{"compound": "amorphous HfO2 with 6.7 OH per nm²", "system": "reaction O-H* + Si(nPr)Cl3 → O-Si(nPr)Cl2* + HCl (Si(nPr)Cl3 = trichloro(propyl)silane), 1.19 nm² cell", "method": "ωB97M-V//r2SCAN+rVV10", "remark": "r2SCAN+rVV10 missed its lab check on barriers; a higher saddle may lie on the way; one patch of a glass that a learned potential made; other bonds change too; the saddle may be that of another motion", "ΔETS (vs. separated reactants) [eV]": -0.65, "highest barrier measured from an on-path minimum [eV]": 0.81}
{"compound": "methylated amorphous SiO₂ with 2.8 Si-CH₃/nm² and 1.4 OH/nm² (model of SiOCH)", "system": "reaction OH* + Si(OH)(OtBu)3 → C12H27O4Si* + H2O (Si(OH)(OtBu)3 = tris(tert-butoxy)(hydroxy)silane) at a full inhibitor layer of (dimethylamino)trimethylsilane (bound by SiMe3(NMe2) + H* → SiC3H9* + C2H7N; 0.7 per nm²), simulation cell cross-section 1.45 nm²", "method": "ωB97M-V//r2SCAN+rVV10", "remark": "not checked against measurements; one patch of a glass that a learned potential made; the slab may have a lower form", "ΔETS (vs. separated reactants) [eV]": 0.84, "activation barrier from the adsorbed state [eV]": 1.88, "change in transition-state energy due to the inhibitor (inhibited − uninhibited, most favorable site on each) [eV]": 0.46, "ΔE_rxn (separated reactants → adsorbed products) [eV]": 0.27, "reaction energy from the separated reactants to the separated products [eV]": 0.09}
{"compound": "amorphous Al₂O₃ film surface with an areal OH density of 7.2/nm²", "system": "reaction [C5H7O2]* + Hf(NMe2)4 → NMe2* + [C5H7O2]Hf(NMe2)3* (Hf(NMe2)4 = tetrakis(dimethylamido)hafnium) at a full inhibitor layer of acetylacetone (enol) (bound by Hacac + OH* → C5H7O2* + H2O; 3.6 per nm²), simulation cell cross-section 1.11 nm²", "method": "optB88-vdW//r2SCAN+rVV10", "remark": "not checked against measurements; from a constrained structure, not a true saddle; one patch of a glass that a learned potential made; the slab has a lower form; the top may be a constrained point on the way into the layer", "ΔETS (vs. separated reactants) [eV]": 1.26}
{"compound": "clean (110) facet of W", "system": "reaction [C2H6N]* + Hf(MeCp)2Me2 → Me* + [C2H6N]Hf(MeCp)2Me (Hf(MeCp)2Me2 = dimethylbis(methylcyclopentadienyl)hafnium) at a full inhibitor layer of bis(dimethylamino)dimethylsilane (bound by SiMe2(NMe2)2 → SiC4H12N* + C2H6N*; 1.3 per nm²), simulation cell cross-section 1.48 nm²", "method": "optB88-vdW//r2SCAN+rVV10", "remark": "not checked against measurements; from a constrained structure, not a true saddle", "ΔETS (vs. separated reactants) [eV]": 2.31, "activation barrier from the adsorbed state [eV]": 3.15}
{"compound": "model Ru native oxide: disordered RuO₂ overlayer on Ru(0001), 3.8 OH per nm²", "system": "reaction C3H9OSi* + H2 → C3H10OSi + H* at a full inhibitor layer of (dimethylamino)trimethylsilane (bound by SiMe3(NMe2) + H* → SiC3H9* + C2H7N; 2.5 per nm²), simulation cell cross-section 1.57 nm²", "method": "r2SCAN+rVV10", "remark": "this method missed its lab check on layers' densities and losses; an unconfirmed saddle; one patch of a glass that a learned potential made; the saddle covers only part of the step; the top comes before the co-reactant splits", "ΔETS (vs. separated reactants) [eV]": 0.23, "highest barrier measured from an on-path minimum [eV]": 0.18}
{"compound": "bare Co(0001)", "system": "reaction C6H9* + H2 → hexyne + H* at a full inhibitor layer of 3-hexyne (bound by hexyne → C6H9* + ½ H2; 3.4 per nm²), 1.47 nm² cell", "method": "optB88-vdW//r2SCAN+rVV10", "remark": "r2SCAN+rVV10 missed its lab check on layers' densities and losses; a higher saddle may lie on the way; a lower path may exist", "ΔETS (vs. separated reactants) [eV]": -0.16, "highest barrier measured from an on-path minimum [eV]": 0.29}
{"compound": "amorphous WO₃ with 4.1 OH/nm² (model of the native oxide on W)", "system": "reaction O-[C6H11]* + MoO2Cl2 → O-MoOCl2(O[C6H11])* at a full inhibitor layer of 3-hexyne (bound by hexyne + H* → C6H11*; 2.7 per nm²), less one molecule per cell,, simulation cell cross-section 1.46 nm²", "method": "optB88-vdW//r2SCAN+rVV10", "remark": "not checked against measurements; one patch of a glass that a learned potential made", "ΔETS (vs. separated reactants) [eV]": 1.37, "activation barrier from the adsorbed state [eV]": 2.08, "ΔE_rxn (separated reactants → adsorbed products) [eV]": -0.35}
{"compound": "bare TiN(100)", "system": "reaction InMe3 → C3H8In* + H* (by C-H scission, on the surface's metal atoms; InMe3 = trimethylindium) at a full inhibitor layer of butanethiol (bound by BuSH → C4H9S* + ½ H2; 5.6 per nm²), less one molecule per cell,, 1.78 nm² cell", "method": "r2SCAN+rVV10", "remark": "not checked against measurements; from a constrained structure, not a true saddle; the reference layer relaxed to a lower form", "ΔETS (vs. separated reactants) [eV]": 2.06, "change in transition-state energy due to the inhibitor (inhibited − uninhibited, most favorable site on each) [eV]": 1.73}
{"compound": "amorphous MoO3 with 4.1 OH per nm² (a model of molybdenum's native oxide)", "system": "reaction [C2H3O2]* + MoO2Cl2 → Cl* + [C2H3O2]MoO2Cl* at a full inhibitor layer of acetic acid (bound by AcOH + OH* → C2H3O2* + H2O; 4.1 per nm²), 1.46 nm² cell", "method": "HSE06-D3(BJ)//r2SCAN+rVV10", "remark": "not checked against measurements; a structure isn't fully relaxed; from a constrained structure, not a true saddle; one patch of a glass that a learned potential made; the reference layer relaxed to a lower form", "ΔETS (vs. separated reactants) [eV]": 0.24, "activation barrier from the adsorbed state [eV]": 1.00}
{"compound": "bare Cu(111)", "system": "reaction [C4H9S]* + Ru(PhEt)(Et-chd) → [C4H9S]Ru(PhEt)* + Et-chd (Ru(PhEt)(Et-chd) = (1-ethyl-1,4-cyclohexadiene)(ethylbenzene)ruthenium) at a full inhibitor layer of butanethiol (bound by BuSH → C4H9S* + ½ H2; 6.1 per nm²), less one molecule per cell,, 1.48 nm² cell", "method": "optB88-vdW//r2SCAN+rVV10", "remark": "not checked against measurements; from a constrained structure, not a true saddle; its electronic state is in doubt", "ΔETS (vs. separated reactants) [eV]": 3.00, "activation barrier from the adsorbed state [eV]": 3.92}
{"compound": "clean (0001) facet of Ru", "system": "reaction Ru(tmm)(CO)3 → Ru(tmm)(CO)2* + CO* (Ru(tmm)(CO)3 = tricarbonyl(trimethylenemethane)ruthenium) at a full inhibitor layer of butyltrihydroxysilane (bound by Si(nBu)(OH)3 → SiC4H11O3* + ½ H2; 5.1 per nm²), less one molecule per cell,, simulation cell cross-section 1.57 nm²", "method": "optB88-vdW//r2SCAN+rVV10", "remark": "not checked against measurements; the reference layer relaxed to a lower form; the top may be a constrained point on the way into the layer", "ΔETS (vs. separated reactants) [eV]": 0.12, "change in transition-state energy due to the inhibitor (inhibited − uninhibited, most favorable site on each) [eV]": 3.27}
{"compound": "hydroxylated monoclinic ZrO2(-111), with 4.5 bridging OH per nm², carrying the product of O-H* + Ru(EtCp)(NC4H4) → O-Ru(EtCp)* + pyrrole", "system": "reaction Ru(EtCp)* + H2 → RuH(EtCp)* + H* (with that H on an atom that held the fragment), simulation cell cross-section 1.33 nm²", "method": "ωB97M-V//r2SCAN+rVV10", "remark": "not checked against measurements; a barrierless path may exist; the precursor's own reaction is doubtful", "ΔETS (vs. separated reactants) [eV]": 0.39}